otherwise clean InAs(110), reaction Cl* + H* → HCl(g) (recombinative desorption) at two top atoms that face each other across a trough (In-Cl and As-H), 1.57 nm² cell
functional: r²SCAN+rVV10
change in activation barrier due to zero-point energy: -0.07 eV
ΔZPE of reaction (to separated products): -0.04 eV

(100) LiF, ligand transfer F* + WCl6 → Cl* + WFCl5, which hands Cl to a top Li atom (originally bonded to 5 F), 1.18 nm² surface cell
functional: r²SCAN+rVV10
zero-point vibrational energy correction to the barrier from the adsorbed state: 0.01 eV
zero-point correction to the apparent activation barrier, measured from the separated reactants: 0.01 eV
change in zero-point energy on adsorption, before reaction: 0 eV
zero-point energy correction to the reaction energy, from separated reactants to separated products: 0.00 eV

α-cristobalite SiO<sub>2</sub>(101) surface with 4.9 single silanol groups/nm², reaction Al-O-H* + Sn(NMe2)4 → Al-O-Sn(NMe2)3* + HNMe2 (next cycle's ligand exchange; following O-H* + AlMe3 → O-AlMe2* + CH4 and then O-AlMe2* + H2O → O-AlMe(OH)* + CH4 and then O-AlMe(OH)* + H2O → O-Al(OH)2* + CH4; the grafted Al is bonded to one O and one OH of the surface), 1.63 nm² supercell
functional: r²SCAN+rVV10
remark: the starting surface has a lower form
ΔE<sub>ZPE</sub> for the forward barrier from the adsorbed state: -0.09 eV
zero-point energy of the transition state relative to that of the isolated reactants: -0.05 eV
zero-point energy correction to the reaction energy (separated reactants to separated products): 0.03 eV

β-Si<sub>3</sub>N<sub>4</sub>(0001) (NH<sub>2</sub>: 6.0 nm⁻², NH: 6.0 nm⁻²), etch step (*N)2(*NH)SiCl + HCl(g) + H2O(g) → (*N)(*NH)SiCl2 + *NH + H2O(g) (HCl breaking the Si-N back bond (to *N), with H2O as the proton's relay), 1.50 nm² surface cell
functional: r²SCAN+rVV10
remark: a proton is already shared or passed in the adsorbed state
ZPE(TS) − ZPE(adsorbed reactant): -0.03 eV
ZPE correction to the coadsorption energy of both molecules before reaction: 0.24 eV

Ge(111), with one H on each top Ge atom, etch step (*Ge)SiH3 + HF(g) + H2O(g) → *GeH + H2O(g) + SiH3F(g) (HF breaking the last Si-Ge back bond, with H2O as the proton's relay), 1.25 nm² cell
functional: r²SCAN+rVV10
ZPE(TS) − ZPE(adsorbed reactant): 0.03 eV
ZPE(TS) − ZPE(separated reactants): 0.19 eV
ZPE correction to the coadsorption energy of both molecules before reaction: 0.16 eV
zero-point energy correction to the reaction energy from separated reactants to separated products: 0.02 eV

Ta(110) with 7.3×10¹⁴ cm⁻² F adsorbed on the terrace, etch step *TaOF2 + *F → TaOF3(g) (the Ta is an adatom, and takes F from the terrace), 1.23 nm² surface cell
functional: r²SCAN+rVV10
remark: the saddle may be that of another motion
change in zero-point energy from initial state to transition state: -0.01 eV

otherwise H-saturated Si(110), reaction Si3H8(g) → Si2H5* + SiH3* (dissociative adsorption) at two top atoms that face each other across a trough (bare Si and bare Si), 1.25 nm² surface cell
functional: r²SCAN+rVV10
zero-point correction to E<sub>a</sub> from the adsorbed state: -0.03 eV
ΔZPE of the transition state relative to the separated reactants: -0.03 eV
zero-point vibrational contribution to ΔE<sub>ads</sub> in the pre-reaction state: 0.00 eV
difference in zero-point energy between the product and the separated reactants (product minus reactants): 0.05 eV

anatase TiO<sub>2</sub>(101), bare, reaction Si2Cl6 → SiCl3* + SiCl3* (dissociative adsorption; SiCl3 = trichlorosilyl), 1.16 nm² supercell
functional: r²SCAN+rVV10
ΔE<sub>ZPE</sub> for the forward barrier from the adsorbed state: -0.01 eV
zero-point energy of the transition state relative to that of the isolated reactants: -0.01 eV
ΔZPE_ads (pre-reaction state): 0.00 eV
ZPE(product) − ZPE(separated reactants): 0.02 eV

hydroxylated α-Al<sub>2</sub>O<sub>3</sub>(0001), with 15.3 bridging OH per nm², reaction O-H* + B(OiPr)3 → O-B(OiPr)2* + iPrOH (first ligand exchange), 1.37 nm² supercell
functional: r²SCAN+rVV10
ΔE<sub>ZPE</sub> for the forward barrier from the adsorbed state: -0.13 eV
zero-point energy of the transition state relative to that of the isolated reactants: -0.13 eV
ΔZPE_ads (pre-reaction state): 0.00 eV
zero-point energy correction to the reaction energy (separated reactants to separated products): -0.03 eV

bare TiN(100) surface, etch step *NH2 + *NH → *N + NH3(g) (NH3 forming from NH2 and a neighbouring NH; once the site has reacted with 3 HF), 1.16 nm² surface cell
functional: r²SCAN+rVV10
remark: the initial surface may have a lower form; the reference surface relaxed to a lower form; the saddle covers only a later part of the step
change in zero-point energy from initial state to transition state: -0.14 eV

α-AlF3(01-12) with one added AlF3 unit, ligand transfer F* + AlCl(CH3)2 → CH3* + AlFCl(CH3), which hands CH3 to the added Al atom (originally bonded to 5 F; already with 1 CH3 in place of as many F), 1.92 nm² cell
functional: r²SCAN+rVV10
remark: the saddle covers only part of the step
zero-point vibrational energy correction to the barrier from the adsorbed state: -0.02 eV
zero-point correction to the apparent activation barrier, measured from the separated reactants: 0.02 eV

Au(111) clean surface, reaction TiCl4 → TiCl3* + Cl* (dissociative adsorption), 1.16 nm² surface cell
functional: r²SCAN+rVV10
zero-point correction to E<sub>a</sub> from the adsorbed state: -0.01 eV
ΔZPE of the transition state relative to the separated reactants: -0.01 eV
zero-point vibrational contribution to ΔE<sub>ads</sub> in the pre-reaction state: 0.00 eV
difference in zero-point energy between the product and the separated reactants (product minus reactants): -0.01 eV

ZnF<sub>2</sub>(110) with one added ZnF<sub>2</sub> unit, ligand transfer F* + TiCl4 → Cl* + TiFCl3, which hands Cl to the added Zn atom (originally bonded to 5 F), 1.65 nm² surface cell
functional: r²SCAN+rVV10
remark: the saddle may be that of another motion
zero-point vibrational energy correction to the barrier from the adsorbed state: -0.02 eV
zero-point correction to the apparent activation barrier, measured from the separated reactants: 0.01 eV

otherwise clean GaN(10-10), reaction NH3(g) + CH3* → NH2* + CH4(g) (exchange with a surface group; the molecule's H atom bonds to the surface group's C atom, and the rest of the molecule stays on the surface) at a surface In atom next to N, a neighbouring N bears H, 1.32 nm² cell
functional: r²SCAN+rVV10
zero-point correction to E<sub>a</sub> from the adsorbed state: -0.15 eV
ΔZPE of the transition state relative to the separated reactants: -0.02 eV
zero-point vibrational contribution to ΔE<sub>ads</sub> in the pre-reaction state: 0.13 eV
zero-point energy correction to the reaction energy from the separated reactants to the separated products: 0.05 eV

adsorbate-free GaN(10-10) with one Mg incorporated in the top layer at the closest like site not bonded to the reaction center, reaction NH3(g) → NH2* + H* (dissociative adsorption; NH2 goes to the Ga atom and H to the N atom) at two bonded surface atoms (bare Ga and bare N), 1.32 nm² surface cell
functional: r²SCAN+rVV10
remark: the adsorbed state is at another site
zero-point correction to E<sub>a</sub> from the adsorbed state: -0.15 eV
zero-point vibrational contribution to ΔE<sub>ads</sub> in the pre-reaction state: 0.12 eV

GaSb (110) surface, otherwise clean, reaction AsH3(g) + CH3* → AsH2* + CH4(g) (exchange with a surface group; the molecule's H atom bonds to the surface group's C atom, and the rest of the molecule stays on the surface) at a surface Ga atom, neighbouring Sb site occupied by H, cell area 1.58 nm²
functional: r²SCAN+rVV10
zero-point correction to E<sub>a</sub> from the adsorbed state: -0.07 eV
ΔZPE of the transition state relative to the separated reactants: -0.02 eV
zero-point vibrational contribution to ΔE<sub>ads</sub> in the pre-reaction state: 0.05 eV
zero-point energy correction to the reaction energy from the separated reactants to the separated products: 0.07 eV